First-principles data

In₂O₉Sc₄ (space group P-3c1) was studied in r2SCAN, where its lattice thermal conductivity in its best direction at 300 K by the Boltzmann equation in r2SCAN equals 9.99 W/(m K).
Within r2SCAN, Ag₃HfNaTe₄ (space group P-43m) is found to have a lattice thermal conductivity in its best direction at 300 K by the Boltzmann equation in r2SCAN of 0.81 W/(m K).
Within r2SCAN+rVV10, AgGaSnS4 (space group I-4) is found to have a lattice thermal conductivity in its best direction at 300 K by the Boltzmann equation in r2SCAN of 2.63 W/(m K).
Ag₂S₂Se₂SiZn (space group C2) was studied in r2SCAN, where its lattice thermal conductivity in its best direction at 300 K by the Boltzmann equation in r2SCAN equals 0.76 W/(m K).
MoZn₃ (space group Pm-3m) (temperature: 300) was studied in r2SCAN (remark: without scattering by electrons; metallic, and in good metals electrons carry most of the heat; the lattice part leaves out scattering by electrons, so may be too high), where its lattice thermal conductivity in its best direction at 300 K by the Boltzmann equation in r2SCAN equals 15.78 W/(m K), its mean lattice thermal conductivity with one isotope of each element at 300 K by the Boltzmann equation in r2SCAN equals 18.98 W/(m K), its lattice thermal conductivity along a at 300 K by the Boltzmann equation in r2SCAN equals 15.78 W/(m K), its lattice thermal conductivity along b at 300 K by the Boltzmann equation in r2SCAN equals 15.78 W/(m K) and its lattice thermal conductivity along c at 300 K by the Boltzmann equation in r2SCAN equals 15.78 W/(m K).
HfS₃ (space group P2₁/m) was studied in r2SCAN+rVV10, where its lattice thermal conductivity in its best direction at 300 K by the Boltzmann equation in r2SCAN equals 24.34 W/(m K) and its rise in the lattice thermal conductivity in r2SCAN with dispersion forces at 300 K with one isotope of each element equals 0.85 %.
Within r2SCAN, O₉Sr₄Ta₂ (space group P-3c1) is found to have a lattice thermal conductivity in its best direction at 300 K by the Boltzmann equation in r2SCAN of 2.07 W/(m K).
In₆O₁₂Te (space group R-3) was studied in r2SCAN, where its lattice thermal conductivity in its best direction at 300 K by the Boltzmann equation in r2SCAN equals 6.22 W/(m K).
Within r2SCAN, Mg₃MoO₆ (space group R-3) (temperature: 300) is found to have a lattice thermal conductivity in its best direction at 300 K by the Boltzmann equation in r2SCAN of 3.38 W/(m K), a mean lattice thermal conductivity with one isotope of each element at 300 K by the Boltzmann equation in r2SCAN of 3.28 W/(m K), a share of the heat-carrying phonons' scattering that is by four-phonon collisions at 300 K by the Boltzmann equation in r2SCAN of 8.8 %, a free path beyond which half of the heat is carried at 300 K by the Boltzmann equation in r2SCAN of 20.7 nm, a lattice thermal conductivity along a at 300 K by the Boltzmann equation in r2SCAN of 3.38 W/(m K) and a lattice thermal conductivity along b at 300 K by the Boltzmann equation in r2SCAN of 3.38 W/(m K).
chalcopyrite AlCuS₂ (space group I-42d) was studied in r2SCAN, where its lattice thermal conductivity in its best direction at 300 K by the Boltzmann equation in r2SCAN equals 7.10 W/(m K).
Within r2SCAN, Al₂GaN₃ (space group Cmc2₁) (temperature: 300, grain: 20) is found to have a lattice thermal conductivity in its best direction at 300 K by the Boltzmann equation in r2SCAN of 116.85 W/(m K), a mean lattice thermal conductivity with one isotope of each element at 300 K by the Boltzmann equation in r2SCAN of 115.42 W/(m K), a share of the heat-carrying phonons' scattering that is by four-phonon collisions at 300 K by the Boltzmann equation in r2SCAN of 1.7 %, a free path beyond which half of the heat is carried at 300 K by the Boltzmann equation in r2SCAN of 674.0 nm, a lattice thermal conductivity along a at 300 K by the Boltzmann equation in r2SCAN of 105.68 W/(m K) and a lattice thermal conductivity along b at 300 K by the Boltzmann equation in r2SCAN of 111.48 W/(m K).
Li2ZnSnSe4 (space group I-4) (temperature: 300) was studied in r2SCAN+rVV10, where its lattice thermal conductivity in its best direction at 300 K by the Boltzmann equation in r2SCAN equals 8.06 W/(m K), its mean lattice thermal conductivity with one isotope of each element at 300 K by the Boltzmann equation in r2SCAN equals 7.02 W/(m K), its share of the heat-carrying phonons' scattering that is by four-phonon collisions in r2SCAN with dispersion forces at 300 K equals 15.9 %, its free path beyond which half of the heat is carried at 300 K by the Boltzmann equation in r2SCAN equals 109.3 nm, its lattice thermal conductivity along a at 300 K by the Boltzmann equation in r2SCAN equals 6.17 W/(m K) and its lattice thermal conductivity along b at 300 K by the Boltzmann equation in r2SCAN equals 6.17 W/(m K).
CuIn₃Se₅ (space group P1) was studied in r2SCAN+rVV10, where its lattice thermal conductivity in its best direction at 300 K by the Boltzmann equation in r2SCAN equals 3.62 W/(m K).
Within r2SCAN, Ge₃P₄ (space group P-43m) is found to have a lattice thermal conductivity in its best direction at 300 K by the Boltzmann equation in r2SCAN of 24.62 W/(m K), a mean lattice thermal conductivity with one isotope of each element at 300 K by the Boltzmann equation in r2SCAN of 29.89 W/(m K), a share of the heat-carrying phonons' scattering that is by four-phonon collisions at 300 K by the Boltzmann equation in r2SCAN of 6.9 %, a free path beyond which half of the heat is carried at 300 K by the Boltzmann equation in r2SCAN of 102.7 nm, a lattice thermal conductivity along a at 300 K by the Boltzmann equation in r2SCAN of 24.62 W/(m K) and a lattice thermal conductivity along b at 300 K by the Boltzmann equation in r2SCAN of 24.62 W/(m K).
Ag₂BeSiTe₄ (space group I-4) was studied in r2SCAN, where its lattice thermal conductivity in its best direction at 300 K by the Boltzmann equation in r2SCAN equals 1.66 W/(m K).
Within r2SCAN, Be₂GeO₇Y₂ (space group P-42₁m) is found to have a lattice thermal conductivity in its best direction at 300 K by the Boltzmann equation in r2SCAN of 5.76 W/(m K).
Within r2SCAN, Ag₂AlO₄Sc (space group P-3m1) is found to have a lattice thermal conductivity in its best direction at 300 K by the Boltzmann equation in r2SCAN of 22.47 W/(m K) and a rise in the lattice thermal conductivity in r2SCAN at 300 K with one isotope of each element of 0.78 %.
Zn2InGaO5 (space group P63/mmc) was studied in r2SCAN, where its lattice thermal conductivity in its best direction at 300 K by the Boltzmann equation in r2SCAN equals 27.35 W/(m K) and its rise in the lattice thermal conductivity in r2SCAN at 300 K with one isotope of each element equals 3.56 %.
Within r2SCAN, SrTe₂ (space group I4/mcm) is found to have a lattice thermal conductivity in its best direction at 300 K by the Boltzmann equation in r2SCAN of 1.78 W/(m K) and a rise in the lattice thermal conductivity in r2SCAN at 300 K with one isotope of each element of 0.96 %.
Cd₂Te₃Zn (space group Cc) was studied in r2SCAN+rVV10, where its lattice thermal conductivity in its best direction at 300 K by the Boltzmann equation in r2SCAN equals 4.23 W/(m K).
Within r2SCAN+rVV10, SrBi2Te4 (space group R-3m) is found to have a lattice thermal conductivity in its best direction at 300 K by the Boltzmann equation in r2SCAN of 2.36 W/(m K).
double perovskite Ba₂NbO₆Sc was studied in r2SCAN, where its lattice thermal conductivity in its best direction at 300 K by the Boltzmann equation in r2SCAN equals 6.96 W/(m K) and its rise in the lattice thermal conductivity in r2SCAN at 300 K with one isotope of each element equals 0.27 %.
Within r2SCAN+rVV10, defect chalcopyrite Ga₂S₄Zn is found to have a lattice thermal conductivity in its best direction at 300 K by the Boltzmann equation in r2SCAN of 17.59 W/(m K).
Within r2SCAN, ordered Mg₀.₅Cd₀.₅S (space group P-4m2) is found to have a lattice thermal conductivity in its best direction at 300 K by the Boltzmann equation in r2SCAN of 13.06 W/(m K).